mBEEF predicts that Ta substituting for Ti in Ti3Rh2In3 (P-62m) (1 in 9) has a density of states within about 0.4 eV of the Fermi level of 0.588 states/eV per atom.
rVV10 gives Nb5Si3 (Fmmm) a density of states within about 0.4 eV of the Fermi level of 0.422 states/eV per atom.
HSE12s gives strontium gallium aluminum silicide (Sr2Ga6Al7Si) (P1, #1) (far pair) a density of states within about 0.4 eV of the Fermi level of 0.239 states/eV per atom.
BLYP predicts that La4Co2Sn5 (C2/m) has a density of states within about 0.4 eV of the Fermi level of 0.818 states/eV per atom.
PBEsol predicts that Mg replacing Zn (10-fold site) in LaNi4Zn8 intermetallic (C2/m, #12) (1 in 16) has a density of states within about 0.4 eV of the Fermi level of 0.563 states/eV per atom.
r2SCAN+SOC predicts that W substituting for Mo (next to 1 Mo and 7 Ta) in Ta4Mo3 (R3m) (1 in 12) has a density of states within about 0.4 eV of the Fermi level of 0.821 states/eV per atom.
r2SCAN+SOC predicts that Ti substituting for Zr in Zr2PdSb3 (P-4m2) (12.5% Ti) has a density of states within about 0.4 eV of the Fermi level of 0.500 states/eV per atom.
LDA predicts that TaPtSe3Te (Cm, #8) has a density of states within about 0.4 eV of the Fermi level of 0.477 states/eV per atom.
TM predicts that Ni7Al3 intermetallic (C2/m, #12) has a density of states within about 0.4 eV of the Fermi level of 0.779 states/eV per atom.
r2SCAN gives CoPtNi3Al3 (Amm2) a density of states within about 0.4 eV of the Fermi level of 0.648 states/eV per atom.
r2SCAN gives Cu replacing Pt in La3Pt2Zn4 intermetallic (C2/m, #12) (1 in 6) a density of states within about 0.4 eV of the Fermi level of 0.727 states/eV per atom.
HSE06 gives a neutral Si-on-C antisite (next to 3 Ta and 3 Ti) in TaTi2C2Si (P-3m1, #164) (48-atom cell) a density of states within about 0.4 eV of the Fermi level of 0.213 states/eV per atom.
PBEsol gives Y2Fe3Al (R-3m) a density of states within about 0.4 eV of the Fermi level of 1.001 states/eV per atom, a spin polarisation near the Fermi level of -25.18 % and a largest spin moment on one atom of 1.575 μB.
LDA predicts that magnesium indium manganese sulfide (Mg2In3MnS8) (R-3m, #166) has a density of states within about 0.4 eV of the Fermi level of 0.203 states/eV per atom, a spin polarisation near the Fermi level of 43.28 % and a largest spin moment on one atom of 3.648 μB.
r2SCAN gives a neutral Pt vacancy in ZrPtSe2Te2 (P-3m1) (24-atom cell) a density of states within about 0.4 eV of the Fermi level of 0.342 states/eV per atom.
r2SCAN gives Ge replacing O (site 2 of 2) in paramelaconite (Cu4O3) (16.7% Ge) a density of states within about 0.4 eV of the Fermi level of 0.278 states/eV per atom, a spin polarisation near the Fermi level of -30.11 %, a net spin moment of the cell of 1.464 μB and a largest spin moment on one atom of 0.501 μB.